Calculated properties

gaseous MoI2, name: molybdenum diiodide by binary-encounter-Bethe (BEB) theory on G0W0 levels//ωB97X-D3(BJ) (remark: not checked against measurements) → maximum total EI cross section 17.3 Å², electron energy at which the ionization cross section peaks 56 eV
gas-phase ligand-exchange reaction Co(CH2CHCH2)(CO)3 + TiCl4 → CoCl(CO)3 + Ti(CH2CHCH2)Cl3 by transition-state theory with Eckart tunneling on PBE0-D3(BJ)//ωB97X-D3(BJ) (remark: not checked against measurements; needs a change of spin, so may be far slower; another path, which needs no crossing of spins, may set the rate) → log₁₀ k∞ at 100 °C (triplet PES, k∞ in cm³ molec⁻¹ s⁻¹) -25.3, log₁₀ k∞ at 200 °C (triplet PES, k∞ in cm³ molec⁻¹ s⁻¹) -22.7, log₁₀ k∞ at 300 °C (triplet PES, k∞ in cm³ molec⁻¹ s⁻¹) -21.0, log₁₀ k∞ at 400 °C (triplet PES, k∞ in cm³ molec⁻¹ s⁻¹) -19.9
(-111)-oriented monoclinic HfO2 after surface hydroxylation (2.3 × 10¹⁴ terminal and 2.3 × 10¹⁴ bridging OH groups/cm²), N atom (in C16H40N4Ta; bonded to 2 C and Ta; one of 2 alike) of reacted Ta(NtBu)(NEt2)3 (turned into C16H40N4Ta (with H from the slab, on O)), adsorbed at an areal density of 0.57/nm² by r2SCAN ΔSCF on r2SCAN+rVV10 geometries (remark: not checked against measurements; other products may be lower) → N 1s binding energy shift with respect to N bonded to 2 C and Ta in gas-phase TBTDET -0.23 eV, initial-state part of the N 1s shift (relative to N bonded to 2 C and Ta in gaseous Ta(NtBu)(NEt2)3) 0.61 eV, final-state (screening) part of the N 1s shift (relative to N bonded to 2 C and Ta in gaseous Ta(NtBu)(NEt2)3) -0.84 eV
F out-diffusion at the Co/Si-terminated CoSi2(110) surface, 1.2 F atoms/nm², from the most stable subsurface site within 2.15 Å of the surface to the most stable surface site by r2SCAN+rVV10 + harmonic transition-state theory on rescaled rev-vdW-DF2 geometries and vibrations (remark: not checked against measurements) → log₁₀ k (T = 200 °C, k in s⁻¹) 10.3, log₁₀ k (T = 300 °C, k in s⁻¹) 10.7, log₁₀ k (T = 400 °C, k in s⁻¹) 11.0